DFT results

* V2MoB2 in P4/mbm: r²SCAN unscreened free-carrier plasma energy ħω_p 3.92 eV, minimum Drude plasma frequency over polarization directions 3.64 eV, lowest bulk plasmon energy 12.40 eV, solar absorptance at zero transmittance 41 %, light transmittance τ$_v$ of a 10 nm layer 16 %, spectral extent of optical hyperbolicity 0.00 eV
* Cr2As in P4/nmm: r²SCAN (remark: metallic, and in good metals electrons carry most of the heat) bulk/shear modulus ratio 1.77, longitudinal sound velocity v$_L$ 4.79 km/s, transverse speed of sound 2.72 km/s, Debye velocity 3.02 km/s, Θ$_D$ 360 K, lower limit of lattice thermal conductivity 0.91 W/(m·K)
* Sm2Cu(SO4)2(TeO3)2 in P-1: r²SCAN elastic constant C$_{44}$ 33.3 GPa, elastic constant C$_{55}$ 46.2 GPa, elastic constant C$_{66}$ 28.9 GPa, elastic constant C$_{14}$ 9.2 GPa, elastic constant C$_{15}$ -0.3 GPa, elastic constant C$_{16}$ 11.4 GPa
* Rh-Ga-Sn compound RhGaSn in #216, 119Sn Mössbauer spectrum: r²SCAN Sn isomer shift relative to CaSnO$_3$ or SnO$_2$ 1.68 mm/s, QS(Sn) 0.00 mm/s
* BaRh2Ga in R-3m: r²SCAN first-neighbor distance r(Rh–Ga) 2.57 angstrom, first-neighbor distance r(Ba–Rh) 3.00 angstrom
* Pd-Cu-In compound Pd$_4$CuIn in #12: r²SCAN 5p orbital population per In atom (occupied states) 2.0, occupied In 5p band center relative to the Fermi level -3.72 eV
* Ba-Sr-Au-Bi compound BaSrAu$_2$Bi$_2$ in #164: r2SCAN+rVV10 real relative permittivity (n² − k²) at 633 nm 17, optical dielectric constant (imaginary part, 633 nm) 23
* Li$_2$CeNpS$_4$ (lithium cerium neptunium sulfide) in #10: r²SCAN abs(m$_{spin}$) on Ce (SOC) 0.98 μB, abs(m$_{spin}$) on Np (SOC) 3.49 μB